Calculated properties

r2SCAN+rVV10 gives In3SbS6 (P21/m) a net magnetic moment μ of 0.00 μ_B/atom. r2SCAN+rVV10 predicts that rhombohedral LiHf₄Se₈ (R3̄m) has a net magnetic moment μ of 0.00 μ_B/atom. revTPSS gives tetragonal Nb₅Ga₃ (I4/mcm) a net magnetic moment μ of 0.00 μ_B/atom. r2SCAN+U gives rhombohedral Zn₂FeTi₂AsP₆O₂₄ (R3) (remark: the magnetic order is undecided) a net magnetic moment μ of 0.14 μ_B/atom. r2SCAN+U gives α-NiMoO₄ (remark: the magnetic order is undecided) a net magnetic moment μ of 0.33 μ_B/atom. r2SCAN meta-GGA predicts that monoclinic K₂Sn₂Se₅ (C2/c) has a net magnetic moment μ of 0.00 μ_B/atom. r2SCAN meta-GGA predicts that monoclinic Ti₅VC₄ (C2/m) has a net magnetic moment μ of 0.00 μ_B/atom. r2SCAN meta-GGA gives rhombohedral NaCu₄Sb₂ (R3̄m) a net magnetic moment μ of 0.00 μ_B/atom.